Relaxed structures from a DFT study of an O vacancy near the interface of orthorhombic HfO2(100) on amorphous Al2O3

They can include metastable forms and reference structures, such as a clean host or a free molecule. Learned potentials proposed many of the starting structures, and made any amorphous part.

A periodic cell (Al54Hf50O180, charge +2), relaxed in r2SCAN:
284
Lattice="11.2608 0 0 0.0512 11.2991 0 0 0 24.4026" pbc="T T T"
O 1.354 3.488 0.101
O 5.894 7.336 0.122
O 3.489 8.217 0.074
O 6.338 1.357 0.208
O 4.636 4.445 0.248
O 2.178 10.976 0.317
O 7.818 9.03 0.354
O 10.318 10.069 0.384
O 9.036 2.151 0.485
O 10.89 6.481 0.475
Hf 6.639 10.761 0.923
Hf 4.194 6.413 0.963
Hf 1.954 1.786 1.085
Hf 8.796 4.227 1.102
Hf 11.069 8.296 1.321
Hf 1.062 5.129 1.376
Hf 5.613 2.886 1.514
Hf 7.503 7.349 1.548
Hf 3.353 9.682 1.49
Hf 9.981 0.656 1.595
O 3.823 1.744 1.759
O 10.59 4.043 2.021
O 1.603 8.626 2.019
O 8.28 11.022 2.052
O 5.937 6.118 2.155
O 5.156 10.253 2.293
O 2.833 5.694 2.444
O 0.576 1.135 2.468
O 7.395 3.398 2.527
O 9.46 7.959 2.478
O 8.377 5.714 2.65
O 1.673 3.441 2.684
O 3.941 7.997 2.694
O 6.069 1.278 2.828
O 10.635 10.25 2.864
O 0.404 6.489 2.999
O 7.111 8.617 3.109
O 2.732 10.83 3.134
O 9.483 1.782 3.239
O 4.929 3.924 3.179
Hf 4.377 0.648 3.752
Hf 11.17 2.92 3.763
Hf 6.621 5.108 3.8
Hf 2.183 7.426 3.754
Hf 8.891 9.684 3.773
Hf 7.612 1.824 4.103
Hf 3.121 4.102 4.073
Hf 9.87 6.368 4.07
Hf 5.367 8.592 4.143
Hf 0.907 10.867 4.12
O 3.198 2.033 4.578
O 10.01 4.34 4.619
O 1.002 8.821 4.637
O 5.47 6.568 4.659
O 7.758 11.084 4.669
O 0.205 1.31 5.098
O 6.945 3.54 5.141
O 2.437 5.837 5.058
O 9.207 8.096 5.093
O 4.737 10.355 5.071
O 1.35 3.566 5.343
O 8.097 5.827 5.301
O 5.82 1.29 5.404
O 3.59 8.093 5.352
O 10.369 10.34 5.406
O 8.85 2.047 5.84
O 4.34 4.285 5.813
O 11.112 6.56 5.769
O 6.62 8.816 5.82
O 2.146 11.071 5.833
Hf 1.972 1.819 6.393
Hf 8.731 4.089 6.393
Hf 4.242 6.336 6.398
Hf 11 8.606 6.399
Hf 6.517 10.873 6.418
Hf 9.978 0.626 6.733
Hf 5.498 2.869 6.743
Hf 0.981 5.133 6.71
Hf 7.774 7.391 6.726
Hf 3.28 9.657 6.754
O 6.085 6.218 7.224
O 3.788 1.709 7.284
O 10.56 3.962 7.265
O 1.562 8.546 7.278
O 8.319 10.783 7.312
O 0.507 1.118 7.704
O 7.276 3.407 7.734
O 2.755 5.653 7.664
O 9.543 7.923 7.746
O 5.071 10.168 7.777
O 8.452 5.649 7.945
O 6.147 1.145 8.035
O 1.634 3.385 8.012
O 3.924 7.912 7.97
O 10.65 10.161 8
O 0.412 6.259 8.429
O 9.407 1.746 8.484
O 4.913 3.969 8.473
O 7.187 8.472 8.452
O 2.723 10.742 8.5
Hf 11.096 2.855 9.031
Hf 6.633 5.132 8.998
Hf 2.149 7.354 8.993
Hf 4.399 0.574 9.051
Hf 8.857 9.679 9.073
Hf 0.859 10.763 9.299
Hf 7.608 1.827 9.427
Hf 3.118 3.983 9.361
Hf 9.878 6.357 9.353
Hf 5.4 8.539 9.407
O 5.375 6.495 9.807
O 3.189 1.945 9.915
O 0.947 8.748 9.9
O 10.035 4.325 9.971
O 7.703 11.103 9.97
O 2.459 5.717 10.206
O 0.212 1.196 10.264
O 6.985 3.57 10.335
O 9.276 8.086 10.395
O 8.043 5.855 10.513
O 4.737 10.303 10.487
O 3.53 8.03 10.634
O 10.284 10.386 10.602
O 5.725 1.326 10.713
O 1.312 3.465 10.699
O 6.743 8.853 11.012
O 8.849 2.009 11.166
O 4.345 4.221 11.202
O 11.081 6.569 11.175
O 2.099 10.875 11.181
Hf 1.866 1.551 11.507
Hf 8.588 4.14 11.646
Hf 4.097 6.255 11.606
Hf 11.023 8.704 11.634
Hf 6.495 10.821 11.715
Hf 0.797 5.013 11.906
Hf 7.855 7.384 11.949
Hf 3.392 9.51 12.099
Hf 9.955 0.59 12.17
Hf 5.328 2.74 12.2
O 5.891 6.778 12.329
O 10.395 4.065 12.639
O 3.413 1.95 12.717
O 2.379 5.878 12.713
O 8.395 10.614 12.685
O 1.505 8.487 12.754
O 0.388 1.606 12.912
O 7.091 3.387 12.953
O 8.307 5.679 13.074
O 9.647 8.043 13.095
O 11.066 10.294 13.082
O 6.149 0.947 13.232
O 5.195 9.807 13.163
O 3.813 7.687 13.406
O 7.356 8.213 13.824
O 9.362 1.907 13.917
Al 10.904 2.926 13.933
O 1.357 3.842 13.869
Al 5.611 7.725 13.897
O 2.857 10.403 13.888
Al 2.11 7.119 14.019
Al 2.893 2.888 14.134
O 4.425 3.768 14.099
Al 8.628 9.469 14.079
Al 1.19 9.866 14.161
Al 7.838 2.663 14.369
O 0.317 6.315 14.417
Al 7.655 5.695 14.718
Al 10.139 7.306 14.708
O 5.906 6.043 14.776
Al 6.356 0.346 14.867
Al 4.193 9.905 14.998
Al 4.479 5.111 15.205
O 1.568 8.377 15.255
O 7.749 10.533 15.266
O 8.037 4.099 15.39
Al 0.959 4.912 15.379
O 2.76 5.769 15.351
O 9.984 9.01 15.363
O 2.377 2.109 15.516
O 5.244 8.487 15.484
O 6.892 1.834 15.581
O 10.759 3.812 15.562
O 0.765 10.939 15.595
O 8.885 6.552 15.708
O 5.041 11.254 15.836
Al 1.681 0.895 16.438
O 3.213 9.882 16.522
Al 10.942 9.939 16.536
Al 9.315 3.94 16.611
Al 2.168 8.596 16.918
O 4.431 4.833 16.966
Al 6.083 8.095 16.995
Al 8.142 10.266 16.969
O 1.137 5.198 17.199
Al 7.223 1.962 17.294
O 8.98 2.299 17.258
O 7.818 8.584 17.313
Al 2.896 5.641 17.428
O 6.596 6.411 17.379
O 9.756 10.87 17.425
Al 4.312 10.901 17.509
O 0.473 1.457 17.636
Al 8.48 6.816 17.644
O 7.211 0.243 17.84
O 2.795 0.662 17.815
O 3.053 7.359 17.752
O 0.673 9.136 17.761
O 8.934 5.004 17.95
Al 5.881 4.887 17.998
O 5.338 9.315 18
Al 10.091 1.215 18.105
O 6.384 3.203 18.123
O 10.25 7.109 18.182
Al 0.167 5.809 18.559
O 4.965 0.1 19.117
Al 1.6 1.157 19.067
Al 11.212 8.296 19.203
O 3.065 5.377 19.264
O 1.131 6.982 19.476
O 7.924 6.691 19.609
Al 6.894 11.248 19.587
O 10.099 2.035 19.716
O 1.598 2.897 19.669
Al 2.976 7.26 19.721
Al 4.893 9.239 19.689
O 10.737 4.726 19.778
O 5.845 5.007 19.771
O 3.097 9.213 19.752
O 0.464 11.184 19.822
Al 8.916 5.081 19.894
O 4.854 7.495 20.044
O 9.683 8.843 20.094
O 8.657 0.041 20.154
O 4.379 2.856 20.181
Al 2.992 3.908 20.159
O 6.757 1.548 20.274
Al 6.242 3.294 20.27
O 8.073 3.624 20.345
O 2.635 0.633 20.447
Al 4.314 1.122 20.389
Al 11.262 3.172 20.353
Al 8.526 1.875 20.622
Al 6.206 6.526 20.609
Al 1.954 10.283 20.6
Al 10.227 10.527 20.624
O 6.209 9.963 20.722
O 0.687 8.998 20.872
Al 8.703 7.626 21.003
O 9.147 5.952 21.562
O 2.766 7.272 21.808
O 7.115 7.812 21.757
O 2.48 4.331 21.874
O 4.783 0.534 21.977
O 0.204 2.767 22.075
O 6.151 3.01 22.212
Al 11.291 8.122 22.228
O 5.935 5.745 22.319
O 2.606 10.184 22.324
O 8.789 1.964 22.385
O 0.288 6.372 22.39
Al 6.017 10.596 22.38
O 10.414 10.622 22.398
Al 1.976 5.9 22.566
O 9.575 8.188 22.698
Al 1.779 3.016 22.846
Al 2.632 8.552 23.015
Al 3.516 0.141 23.187
Al 9.931 5.926 23.207
Al 6.934 6.897 23.216
O 7.563 10.837 23.17
Al 5.724 4.314 23.253
O 2.771 1.721 23.418
Al 7.344 2.224 23.395
Al 10.196 2.452 23.392
Al 8.997 9.75 23.482
O 0.904 8.808 23.63
O 9.916 4.216 23.741
Al 0.457 10.691 23.714
O 4.929 10.408 23.951
O 0.02 1.125 24.237
O 2.342 5.913 24.293
O 8.301 6.22 24.255
O 7.038 3.772 24.389

A periodic cell (Al54Hf50O180), relaxed in r2SCAN:
284
Lattice="11.2608 0 0 0.0512 11.2991 0 0 0 24.4026" pbc="T T T"
O 7.096 3.949 0.016
O 6.191 1.578 0.092
O 3.695 8.159 0.069
O 4.519 10.719 0.066
O 1.393 3.421 0.156
O 4.673 4.468 0.233
O 8.595 6.121 0.164
O 7.41 8.741 0.163
O 10.027 10.068 0.372
O 8.977 2.19 0.517
O 11.092 6.479 0.524
O 1.85 10.97 0.499
Hf 6.425 11.03 0.928
Hf 1.904 1.674 1.114
Hf 8.827 4.249 1.135
Hf 4.136 6.372 1.051
Hf 11.061 8.35 1.222
Hf 1.07 5.079 1.408
Hf 3.263 9.685 1.43
Hf 5.526 3.019 1.453
Hf 7.517 7.202 1.499
Hf 9.846 0.635 1.554
O 3.769 1.795 1.804
O 1.564 8.54 2.045
O 8.157 10.911 1.985
O 10.601 4.038 2.075
O 5.908 6.148 2.228
O 9.426 7.905 2.402
O 5.101 10.165 2.442
O 0.445 1.142 2.482
O 7.304 3.399 2.54
O 2.81 5.623 2.514
O 6.05 1.198 2.685
O 3.871 7.955 2.705
O 1.637 3.383 2.758
O 8.343 5.646 2.78
O 10.578 10.21 2.826
O 0.406 6.358 3.124
O 7.103 8.504 3.131
O 2.668 10.858 3.125
O 9.386 1.75 3.236
O 4.886 3.912 3.227
Hf 4.341 0.626 3.699
Hf 8.801 9.623 3.689
Hf 11.12 2.887 3.763
Hf 6.584 5.104 3.845
Hf 2.129 7.398 3.767
Hf 7.533 1.824 4.064
Hf 3.071 4.066 4.099
Hf 9.855 6.338 4.063
Hf 5.322 8.613 4.076
Hf 0.829 10.852 4.088
O 3.164 1.993 4.612
O 0.952 8.807 4.637
O 7.698 11.053 4.626
O 9.967 4.304 4.662
O 5.431 6.566 4.693
O 0.157 1.286 5.113
O 2.41 5.812 5.114
O 9.186 8.076 5.072
O 4.679 10.357 5.098
O 6.913 3.524 5.173
O 5.778 1.29 5.344
O 1.306 3.535 5.379
O 8.062 5.804 5.359
O 3.546 8.087 5.352
O 10.326 10.33 5.394
O 8.791 2.014 5.835
O 4.312 4.269 5.847
O 11.069 6.541 5.82
O 6.58 8.813 5.818
O 2.077 11.039 5.837
Hf 1.946 1.782 6.381
Hf 8.711 4.066 6.393
Hf 4.212 6.335 6.386
Hf 10.966 8.596 6.373
Hf 6.487 10.857 6.368
Hf 9.944 0.608 6.705
Hf 5.477 2.854 6.731
Hf 0.963 5.119 6.711
Hf 7.736 7.386 6.701
Hf 3.255 9.65 6.725
O 6.053 6.214 7.246
O 3.767 1.683 7.282
O 10.534 3.948 7.29
O 1.53 8.526 7.278
O 8.286 10.756 7.294
O 0.471 1.104 7.717
O 2.737 5.633 7.697
O 9.506 7.916 7.742
O 7.25 3.393 7.757
O 5.05 10.156 7.777
O 6.132 1.131 8.004
O 1.613 3.362 8.022
O 8.424 5.636 7.965
O 3.896 7.906 7.968
O 10.623 10.148 7.993
O 9.379 1.733 8.484
O 4.896 3.943 8.486
O 0.392 6.243 8.453
O 7.163 8.458 8.46
O 2.698 10.736 8.497
Hf 4.379 0.566 9.019
Hf 11.071 2.842 9.022
Hf 6.604 5.127 8.992
Hf 2.123 7.35 8.98
Hf 8.831 9.668 9.045
Hf 3.09 3.991 9.344
Hf 9.849 6.356 9.334
Hf 0.831 10.764 9.28
Hf 7.575 1.833 9.405
Hf 5.372 8.536 9.382
O 5.344 6.49 9.81
O 3.177 1.941 9.906
O 0.929 8.749 9.898
O 10.017 4.322 9.978
O 7.686 11.101 9.951
O 2.428 5.715 10.221
O 0.184 1.187 10.284
O 6.957 3.567 10.355
O 9.259 8.084 10.392
O 8.021 5.851 10.518
O 4.72 10.298 10.482
O 3.505 8.029 10.628
O 10.265 10.38 10.594
O 5.71 1.325 10.675
O 1.297 3.457 10.693
O 6.725 8.844 11.008
O 8.833 2.013 11.159
O 4.323 4.222 11.205
O 11.058 6.574 11.182
O 2.085 10.871 11.173
Hf 1.873 1.55 11.491
Hf 8.59 4.142 11.631
Hf 4.081 6.256 11.598
Hf 11.013 8.706 11.621
Hf 6.49 10.816 11.675
Hf 0.795 5.021 11.883
Hf 7.846 7.383 11.937
Hf 9.97 0.603 12.139
Hf 3.379 9.511 12.083
Hf 5.335 2.739 12.169
O 5.884 6.772 12.326
O 10.399 4.074 12.639
O 3.411 1.948 12.712
O 2.361 5.888 12.711
O 8.39 10.626 12.665
O 1.489 8.493 12.757
O 0.403 1.613 12.906
O 7.091 3.392 12.951
O 8.312 5.683 13.076
O 9.643 8.054 13.097
O 11.054 10.303 13.081
O 6.112 0.934 13.172
O 5.191 9.788 13.157
O 3.803 7.684 13.388
O 7.358 8.214 13.817
O 9.392 1.924 13.903
Al 10.928 2.938 13.93
O 1.366 3.845 13.876
Al 5.604 7.75 13.867
O 2.847 10.412 13.867
Al 2.102 7.133 14.014
Al 8.642 9.475 14.05
Al 2.891 2.868 14.141
O 4.414 3.766 14.094
Al 1.18 9.884 14.165
Al 7.891 2.707 14.345
O 0.317 6.331 14.424
Al 7.665 5.713 14.718
Al 10.148 7.325 14.705
Al 6.37 0.341 14.801
O 5.914 6.053 14.779
Al 4.19 9.926 14.973
Al 4.466 5.13 15.169
O 7.749 10.521 15.236
O 2.755 5.788 15.328
O 1.575 8.393 15.261
O 8.066 4.119 15.406
Al 0.972 4.929 15.376
O 9.999 9.02 15.37
O 6.95 1.818 15.488
O 2.348 2.095 15.525
O 5.228 8.49 15.455
O 10.772 3.833 15.57
O 0.758 10.951 15.605
O 8.899 6.572 15.712
O 4.987 0.002 15.771
Al 1.656 0.901 16.488
O 3.205 9.934 16.494
Al 9.342 3.969 16.646
Al 10.961 9.936 16.562
O 4.429 4.846 16.922
Al 2.199 8.62 16.921
Al 8.159 10.27 16.937
Al 6.085 8.107 16.957
Al 7.283 1.979 17.183
O 1.156 5.219 17.198
O 9.031 2.315 17.27
O 7.823 8.592 17.294
Al 2.915 5.645 17.436
O 6.621 6.428 17.402
O 9.761 10.863 17.429
Al 4.326 10.978 17.458
Al 8.527 6.86 17.634
O 0.467 1.396 17.726
O 3.094 7.366 17.727
O 7.238 0.29 17.751
O 2.796 0.675 17.843
O 0.713 9.155 17.789
O 6.402 3.19 17.945
Al 5.91 4.838 17.892
O 5.334 9.401 17.863
O 8.949 5.062 17.974
Al 10.07 1.197 18.197
O 10.283 7.146 18.233
Al 0.215 5.848 18.574
O 5.011 0.216 19.039
Al 1.636 1.106 19.155
O 3.097 5.348 19.262
Al 11.294 8.331 19.287
Al 6.876 0.087 19.479
O 1.211 7 19.467
Al 4.963 9.264 19.547
O 1.655 2.861 19.721
O 5.809 4.954 19.653
O 7.941 6.798 19.718
Al 3.054 7.242 19.723
O 10.139 2.115 19.759
O 10.799 4.746 19.771
O 4.97 7.515 19.824
O 3.183 9.202 19.765
Al 8.99 5.139 19.95
O 0.518 11.162 19.943
O 8.72 0.174 20.015
O 9.77 8.883 20.134
Al 3.034 3.894 20.214
O 4.415 2.829 20.278
O 8.07 3.698 20.299
Al 6.257 6.474 20.317
Al 4.418 1.082 20.445
O 6.753 1.621 20.355
Al 0.068 3.208 20.396
Al 6.227 3.377 20.413
O 6.396 9.947 20.37
O 2.73 0.573 20.521
Al 8.547 1.975 20.625
Al 10.21 10.569 20.647
Al 2.059 10.212 20.735
O 0.812 8.938 20.963
Al 8.85 7.681 21.148
O 9.264 5.978 21.576
O 3.084 7.177 21.763
O 2.518 4.314 21.912
O 4.981 0.305 21.964
O 0.21 2.769 22.104
O 6.313 6.274 22.058
O 7.658 8.673 22.065
Al 6.253 10.218 22.124
O 6.16 3.521 22.239
O 8.69 2.074 22.396
O 0.481 6.359 22.429
Al 0.284 8.112 22.405
O 2.848 10.026 22.384
O 10.251 10.576 22.396
Al 2.155 5.933 22.621
Al 3.82 8.54 22.723
Al 1.791 3.004 22.889
O 9.817 7.999 22.875
Al 3.618 0.146 23.105
Al 6.46 7.804 23.11
Al 7.208 2.486 23.33
Al 10.024 6.003 23.289
O 2.729 1.622 23.38
Al 10.142 2.481 23.411
Al 6.011 4.971 23.375
Al 8.8 9.582 23.395
O 7.403 10.86 23.353
O 10.01 4.233 23.775
O 0.803 8.94 23.831
Al 0.251 10.674 23.794
O 11.129 1.123 24.219
O 5.915 6.652 24.332
O 2.427 5.853 24.354

A periodic cell (Al54Hf50O180, charge +2), relaxed in r2SCAN:
284
Lattice="11.2608 0 0 0.0512 11.2991 0 0 0 24.4026" pbc="T T T"
O 6.303 1.389 0.112
O 1.387 3.419 0.118
O 3.586 8.209 0.121
O 4.56 10.653 0.089
O 4.548 4.253 0.312
O 10.299 10.044 0.319
O 6.804 8.683 0.362
O 10.874 6.455 0.488
O 9.049 2.166 0.561
O 1.917 10.919 0.551
Hf 4.098 6.359 1.03
Hf 6.471 10.794 0.965
Hf 1.925 1.701 1.13
Hf 8.766 4.172 1.154
Hf 11.091 8.285 1.283
Hf 1.023 5.058 1.409
Hf 5.531 2.876 1.456
Hf 3.346 9.698 1.542
Hf 9.939 0.606 1.588
Hf 7.581 7.377 1.66
O 3.786 1.697 1.838
O 8.263 10.806 1.929
O 10.576 3.997 2.043
O 1.602 8.522 2.017
O 5.977 6.221 2.079
O 9.451 7.96 2.436
O 0.512 1.121 2.514
O 7.329 3.37 2.523
O 2.762 5.603 2.502
O 5.162 10.141 2.521
O 6.088 1.159 2.742
O 1.635 3.374 2.717
O 8.387 5.651 2.696
O 3.899 7.93 2.719
O 10.639 10.201 2.835
O 0.367 6.429 3.025
O 9.415 1.701 3.242
O 4.909 3.927 3.176
O 2.714 10.808 3.202
O 7.158 8.541 3.265
Hf 4.381 0.623 3.768
Hf 11.137 2.866 3.78
Hf 6.583 5.098 3.782
Hf 2.148 7.386 3.773
Hf 8.885 9.672 3.788
Hf 7.556 1.82 4.097
Hf 3.09 4.062 4.088
Hf 9.865 6.322 4.1
Hf 5.329 8.604 4.144
Hf 0.875 10.843 4.131
O 3.178 2 4.606
O 9.98 4.301 4.636
O 5.428 6.529 4.637
O 0.968 8.792 4.637
O 7.723 11.065 4.648
O 0.167 1.283 5.129
O 6.917 3.547 5.142
O 2.413 5.803 5.092
O 9.213 8.071 5.097
O 4.694 10.353 5.151
O 8.072 5.811 5.314
O 5.801 1.29 5.368
O 1.317 3.533 5.355
O 3.566 8.075 5.359
O 10.34 10.324 5.4
O 8.807 2.025 5.839
O 4.311 4.259 5.824
O 11.095 6.527 5.793
O 6.575 8.799 5.859
O 2.09 11.039 5.867
Hf 1.957 1.789 6.402
Hf 8.711 4.074 6.395
Hf 4.226 6.319 6.391
Hf 10.987 8.587 6.4
Hf 6.498 10.857 6.416
Hf 9.956 0.616 6.733
Hf 5.481 2.861 6.742
Hf 0.978 5.105 6.722
Hf 7.755 7.378 6.719
Hf 3.274 9.644 6.762
O 6.068 6.198 7.22
O 3.78 1.683 7.283
O 10.542 3.943 7.274
O 1.549 8.517 7.277
O 8.306 10.752 7.3
O 0.487 1.106 7.728
O 7.26 3.393 7.742
O 2.754 5.63 7.686
O 9.531 7.908 7.75
O 5.071 10.152 7.809
O 8.437 5.636 7.949
O 6.141 1.131 8.01
O 1.623 3.366 8.015
O 3.914 7.9 7.969
O 10.64 10.147 7.994
O 0.405 6.239 8.439
O 9.39 1.732 8.483
O 4.904 3.947 8.475
O 7.183 8.442 8.467
O 2.713 10.73 8.508
Hf 4.391 0.567 9.043
Hf 11.082 2.844 9.032
Hf 6.616 5.127 8.995
Hf 2.137 7.346 8.989
Hf 8.845 9.666 9.066
Hf 9.865 6.354 9.344
Hf 0.843 10.764 9.297
Hf 7.588 1.831 9.416
Hf 3.105 3.984 9.357
Hf 5.389 8.533 9.398
O 5.356 6.485 9.802
O 3.178 1.939 9.906
O 0.939 8.745 9.897
O 10.024 4.322 9.97
O 7.693 11.101 9.951
O 2.437 5.712 10.219
O 0.187 1.192 10.289
O 6.97 3.571 10.342
O 9.273 8.082 10.398
O 8.034 5.854 10.511
O 4.727 10.3 10.495
O 3.519 8.025 10.625
O 10.277 10.381 10.598
O 5.721 1.329 10.679
O 1.304 3.458 10.692
O 6.741 8.851 11.007
O 8.839 2.013 11.159
O 4.334 4.221 11.191
O 11.071 6.573 11.176
O 2.086 10.873 11.177
Hf 1.871 1.551 11.503
Hf 8.594 4.143 11.633
Hf 4.088 6.253 11.602
Hf 11.022 8.707 11.627
Hf 6.497 10.819 11.685
Hf 0.801 5.021 11.888
Hf 7.856 7.383 11.939
Hf 3.388 9.508 12.082
Hf 9.973 0.609 12.151
Hf 5.335 2.743 12.177
O 5.89 6.782 12.317
O 10.403 4.078 12.635
O 3.417 1.965 12.706
O 2.369 5.882 12.716
O 8.394 10.628 12.662
O 1.498 8.499 12.752
O 0.403 1.619 12.915
O 7.095 3.392 12.943
O 8.313 5.685 13.072
O 9.653 8.058 13.105
O 11.056 10.305 13.088
O 6.108 0.934 13.184
O 5.204 9.779 13.157
O 3.803 7.687 13.381
O 7.368 8.209 13.827
O 9.387 1.936 13.909
Al 10.924 2.95 13.935
O 1.365 3.849 13.895
Al 5.605 7.762 13.855
O 2.862 10.422 13.862
Al 2.102 7.136 14.011
Al 8.648 9.479 14.046
Al 2.904 2.893 14.132
O 4.42 3.8 14.079
Al 1.196 9.893 14.153
Al 7.879 2.713 14.349
O 0.321 6.341 14.426
Al 7.65 5.732 14.706
Al 10.15 7.331 14.716
Al 6.378 0.345 14.811
O 5.902 6.071 14.774
Al 4.198 9.925 14.968
Al 4.459 5.146 15.18
O 7.774 10.542 15.232
O 1.572 8.402 15.253
O 8.026 4.137 15.4
Al 0.97 4.944 15.386
O 2.748 5.804 15.351
O 5.223 8.491 15.445
O 9.987 9.031 15.388
O 6.933 1.831 15.5
O 2.432 2.089 15.516
O 10.757 3.867 15.566
O 0.782 10.969 15.595
O 8.904 6.557 15.719
O 5.074 11.26 15.803
Al 1.738 0.891 16.459
O 3.196 9.932 16.489
Al 10.979 9.96 16.538
Al 9.318 4.027 16.616
O 4.42 4.847 16.94
Al 6.095 8.097 16.927
Al 2.195 8.611 16.911
Al 8.206 10.274 16.919
Al 7.295 1.99 17.187
O 9.043 2.355 17.213
O 1.143 5.219 17.223
O 7.823 8.604 17.281
O 6.611 6.422 17.377
O 9.804 10.912 17.434
Al 2.904 5.648 17.464
Al 4.35 10.915 17.469
Al 8.489 6.853 17.627
O 0.558 1.473 17.675
O 7.294 0.293 17.762
O 2.869 0.679 17.835
O 3.052 7.37 17.782
O 0.695 9.142 17.765
Al 5.912 4.834 17.895
O 5.282 9.294 17.886
O 6.42 3.178 18.005
O 8.899 5.053 17.995
Al 10.156 1.29 18.067
O 10.244 7.118 18.233
Al 0.184 5.822 18.6
O 5.047 0.08 19.075
Al 1.728 1.16 19.119
Al 11.226 8.321 19.215
O 3.058 5.364 19.307
Al 6.932 0.032 19.465
O 1.138 7.001 19.512
Al 4.963 9.236 19.581
O 10.107 2.063 19.711
O 1.641 2.873 19.739
O 5.765 4.943 19.651
O 7.856 6.803 19.683
O 10.745 4.723 19.8
Al 2.988 7.269 19.759
O 3.165 9.211 19.804
O 0.601 11.228 19.855
Al 8.93 5.147 19.956
O 4.897 7.508 20.055
O 9.699 8.944 20.066
O 8.693 0.118 20.208
O 4.406 2.778 20.235
Al 3.044 3.877 20.208
O 6.713 1.562 20.349
O 6.533 9.835 20.288
Al 0.029 3.17 20.382
Al 6.207 3.345 20.38
O 8.053 3.672 20.367
Al 6.214 6.425 20.423
O 2.81 0.599 20.521
Al 4.529 1.025 20.459
Al 8.533 1.931 20.65
Al 10.325 10.609 20.567
Al 2.04 10.282 20.669
O 0.717 9.022 20.876
Al 8.678 7.776 21.044
O 9.22 6.116 21.539
O 2.516 4.284 21.923
O 2.755 7.25 21.85
O 5.121 11.289 21.946
O 6.531 5.835 22.039
O 7.187 8.348 22.041
Al 6.567 10.094 22.025
O 0.191 2.764 22.111
O 6.012 3.252 22.247
Al 0.131 8.045 22.202
O 10.57 10.79 22.334
O 8.691 2.014 22.431
O 0.307 6.307 22.425
O 2.617 10.174 22.437
Al 1.992 5.846 22.614
O 9.682 8.313 22.646
Al 1.81 2.932 22.869
Al 3.709 0.096 23.12
Al 2.672 8.513 23.093
Al 9.9 5.95 23.241
Al 7.181 2.391 23.326
Al 5.774 4.714 23.328
Al 6.869 7.159 23.301
Al 9.279 9.944 23.255
O 7.681 10.668 23.265
O 2.8 1.585 23.388
Al 10.15 2.467 23.432
O 0.928 8.76 23.642
O 9.845 4.241 23.751
Al 0.559 10.716 23.757
O 5.419 6.428 23.955
O 11.229 1.136 24.26
O 2.305 5.9 24.346
O 8.286 6.431 24.266
O 7.042 3.876 24.391
